First-principles data

Fe replacing Al (site 2 of 7) in MoAl4 (#8) (1 in every 24 substituted) was studied in GAM (remark: doubtful: it includes the strain energy of another functional's geometry), where its energy of substitution equals 1.1 eV.

Within r²SCAN+rVV10, a (0001)-oriented surface of Pd3In (#194) (20.4 Å thick film) is found to have a surface formation energy of 1.6 J m-2.

Within hybrid DFT (HSE06), Au13Cu3 (Amm2) is found to have a density of states within about 0.4 eV of the Fermi energy of 0.240 states/eV per atom.

Within DFT (PBEsol), neutral antisite Si on the Mn sublattice (site 2 of 2) in Na2MnSiSe4 (#81) (pure-element reservoirs, 32-atom supercell) is found to have a ΔEf of 1.5 eV.

Within PBEsol+DMFT, a (0001)-oriented surface of Ni3Fe (#194) (8.0 Å thick film) is found to have a highest long-lived on-site d-electron moment in the paramagnetic (PM) phase of 2.722 μB and a max. d-shell μ_inst of 2.873 μB.

The (110) surface of TiPdNiAl (F-43m) (12.8 Å film) was studied in vdW-DF-cx, where its workfunction equals 4.1 eV.

A (100)-oriented surface of In5As2Sb3 (#44) (9.0 Å thick film) was studied in hybrid DFT (HSE06) (remark: doubtful: it includes the strain energy of another functional's geometry), where its surface formation energy equals 0.4 J m-2.

Within DFT (PBEsol), a neutral Ga vacancy (site 1 of 3) in Ba2PdZn3Ga4 (#115) (supercell of 30 atoms) is found to have a density of states within about 0.4 eV of the Fermi energy of 0.503 states/eV per atom.

MgHfPt2Bi2 (#122) was studied in PET-OMat-S (machine-learned potential), where its cell volume per atom equals 23 Å3/atom.

Within DFT (r2SCAN), CdGa2Se2Te2 (#1) is found to have a cell length a of 5.988 angstrom, a lattice constant b of 6.057 angstrom and a lattice parameter c of 7.009 angstrom.

Within hybrid DFT (HSE06), the (100) surface of Al5P3As2 (C2) (13.2 Å film) is found to have an ionisation energy of 5.5 eV.

Within PET-MAD-S 1.6 (machine-learned potential), La6Ag5Al (#65) is found to have a cell volume per atom of 27 Å3/atom.

A (100)-oriented surface of LaFeIrSi2 (#119) (12.2 Å thick film) was studied in r²SCAN+rVV10 (remark: doubtful), where its density of states within about 0.2 eV of the Fermi energy equals 0.487 states/eV per atom, its spin polarization P close to the Fermi level equals -0.02 % and its highest spin magnetic moment among all atomic sites equals 2.536 μB.

The neutral Si self-interstitial in SnSi15 (#156) (64-atom supercell, Si-rich conditions) was studied in TM (remark: doubtful: it includes the strain energy of another functional's geometry), where its ΔEf equals 1.5 eV.

Within DFT (PBEsol), a (001)-oriented surface of FeCo3Ge (#63) (7.9 Å thick film) is found to have a workfunction of 4.9 eV.

Within SCAN+rVV10, a neutral N vacancy in Fe7GaN2 (#225) (supercell of 40 atoms) (remark: doubtful) is found to have a net magnetic moment of the simulation cell (spin only) of 71.77 μB.